Calculated properties

When monoclinic cadmium metastannate (space group C2/m, No. 12) (-2.4% (001) biaxial strain) is calculated with PBEsol (remark: doubtful), the hole mass (harmonic mean over directions) is 3.617 m_e.

We ran revPBE on monoclinic ScInAl2N4 (space group P2/m, No. 10) (remark: doubtful) and found that its hole mass (harmonic mean over directions) is 0.558 m_e.

We ran PBEsol on hexagonal Y2InGaO6 (space group P-6m2, No. 187) (ε_[1-100] = -1%, uniaxial) and found that its hole mass (harmonic mean over directions) is 1.172 m_e, its energy relative to the unstrained cell is 0.689 meV/atom and its uniaxial stress, positive in tension is -1.548 GPa.

We ran PBE on orthorhombic BaSrF2Cl2 (space group Imma, No. 74) (ε_[010] = -0.5%, uniaxial) and found that its hole mass (harmonic mean over directions) is 1.871 m_e, its energy relative to the unstrained cell is 0.122 meV/atom and its uniaxial stress, positive in tension is -0.252 GPa.

We ran RPBE on tetragonal Li4SrSe2I2 (space group P4/mmm, No. 123) (ε_[110] = -2%, uniaxial) and found that its hole mass (harmonic mean over directions) is 0.781 m_e, its energy relative to the unstrained cell is 1.272 meV/atom and its uniaxial stress, positive in tension is -0.763 GPa.

We ran SCAN on orthorhombic Sr3ZrSn2O9 (space group Cmmm, No. 65) (+2% (010) biaxial strain, out-of-plane dimension fixed) (remark: doubtful) and found that its hole mass (harmonic mean over directions) is 1.190 m_e.

When orthorhombic Na4SSe (space group Amm2, No. 38) (constrained to the Ag4SSe lattice) is calculated with PW91, the hole mass (harmonic mean over directions) is 0.621 m_e.

We ran PBEsol on tetragonal YSi2NbO8 (space group I-4m2, No. 119) and found that its hole mass (harmonic mean over directions) is 2.421 m_e.

We ran PBE on orthorhombic Ti2N2O (space group Cmc21, No. 36) (ε_[100] = +1%, uniaxial) (remark: doubtful) and found that its hole mass (harmonic mean over directions) is 1.942 m_e.

We ran mBJ on tetragonal zirconium germanate (space group I-4m2, No. 119) (remark: doubtful) and found that its hole mass (harmonic mean over directions) is 5.958 m_e.

We ran PBEsol on trigonal GaAlN2 (space group P3m1, No. 156) (+1.6% (0001) biaxial strain) (remark: doubtful: two programs disagree under PBEsol) and found that its hole mass (harmonic mean over directions) is 0.768 m_e.

We ran PBE on rhombohedral YSc2In2N5 (space group R-3m, No. 166) (-0.8% (0001) biaxial strain) and found that its hole mass (harmonic mean over directions) is 0.420 m_e.

We ran MS2 on monoclinic Al4As3Sb (space group Cm, No. 8) and found that its hole mass (harmonic mean over directions) is 0.282 m_e.

When monoclinic HgZn5S6 (space group Pm, No. 6) (constrained to the HgZn5Se6 lattice) is calculated with rSCAN, the hole mass (harmonic mean over directions) is 0.396 m_e.

When monoclinic Pb3ZnS3Se (space group Pm, No. 6) is calculated with r²SCAN, the hole mass (harmonic mean over directions) is 0.627 m_e.

When trigonal Cu2InAlS4 (space group P-3m1, No. 164) is calculated with PBE, the hole mass (harmonic mean over directions) is 0.770 m_e.

When a two-dimensional crystal of BiSbSeTe2 is calculated with RPBE+D3, the hole mass (harmonic mean over directions) is 0.313 m_e.

We ran r²SCAN on tetragonal scandium niobate (space group P-4m2, No. 115) and found that its hole mass (harmonic mean over directions) is 1.253 m_e.

We ran PBEsol on orthorhombic Li2MnCl4 (space group Fmmm, No. 69) (remark: doubtful) and found that its hole mass (harmonic mean over directions) is 3.394 m_e.

We ran PBEsol on Sr2ZrHfO6 (space group P4/mbm) (remark: doubtful) and found that its hole mass (harmonic mean over directions) is 2.603 m_e.

We ran mBJ on Zr2GeSiO8 (space group Cmm2) and found that its hole mass (harmonic mean over directions) is 2.529 m_e.

We ran RPBE on wurtzite boron phosphide (space group P63mc, No. 186) (+0.5% (0001) biaxial strain) and found that its hole mass (harmonic mean over directions) is 0.361 m_e.

We ran SCAN on orthorhombic tridymite (silica) (space group C2221, No. 20) (+2% (001) biaxial strain) (remark: doubtful) and found that its hole mass (harmonic mean over directions) is 2.671 m_e.

We ran PBEsol on Na2HCl (space group R-3m) and found that its hole mass (harmonic mean over directions) is 1.971 m_e.

When orthorhombic In2ClI (space group Amm2, No. 38) (+3.6% (001) biaxial strain) is calculated with LDA (VWN) (remark: doubtful), the hole mass (harmonic mean over directions) is 0.378 m_e.

When monoclinic sodium hydroxide (+2.25% (010) biaxial strain) is calculated with r²SCAN (remark: doubtful), the hole mass (harmonic mean over directions) is 1.465 m_e.

We ran LDA on orthorhombic SnSi4C5 (space group Imm2, No. 44) (+1% (001) biaxial strain, out-of-plane dimension fixed) and found that its hole mass (harmonic mean over directions) is 0.596 m_e.

We ran PBE+D3(BJ) on trigonal Sn2SSe3 (space group P3m1, No. 156) (-2.25% (0001) biaxial strain) (remark: doubtful) and found that its hole mass (harmonic mean over directions) is 0.531 m_e.

We ran PBE on LiLu4AlSe8 (space group F-43m) (-2.4% biaxial strain in the (110) plane) and found that its hole mass (harmonic mean over directions) is 0.354 m_e.

We ran PBE on rutile (titanium dioxide) (under an applied pressure of 12 GPa) and found that its hole mass (harmonic mean over directions) is 2.403 m_e. Experiment gives TiO2 (anatase, I41/amd) at ambient pressure a hole mass of 0.8 m_e (298 K).

When trigonal In2GaAl3N6 (space group P31m, No. 157) (ε_[0001] = -1.2%, uniaxial) is calculated with RPBE, the hole mass (harmonic mean over directions) is 0.514 m_e.

We ran PBE on GeSi2N4 (space group P21/m) (-0.8% biaxial strain in the (001) plane) and found that its hole mass (harmonic mean over directions) is 1.211 m_e, its energy relative to the unstrained cell is 1.960 meV/atom and its mean in-plane stress, positive in tension is -3.349 GPa.